DFT results

ordered Cd0.5Zn0.5S (P3m1, trigonal) / revPBE / computed band gap E_g: 1.4 eV
TiTaC2 (P4/mmm), on the lattice of ZrTaC2 / GGA-PBE / computed band gap E_g: 0.0 eV
Ba2PbHfO6 (P4/mmm, tetragonal) / WC / computed band gap E_g: 0.6 eV
TiGeSiO6 (P2, monoclinic), -1.2% uniaxial strain along [001] / PBE0 / computed band gap E_g: 6.8 eV
NbSiC2 (P-4m2, tetragonal) / LAK / computed band gap E_g: 0.0 eV
ordered Hf0.25Ti0.75O2 (C222, orthorhombic) / r²SCAN / computed band gap E_g: 2.6 eV
6H-SiC, started as P63mc (form 2) / HSE03 / computed band gap E_g: 2.7 eV; vs measured: band gap 3.0 eV (6H, 300 K)
Cu3ZnO4 (Pmm2) / LDA+U / computed band gap E_g: 0.0 eV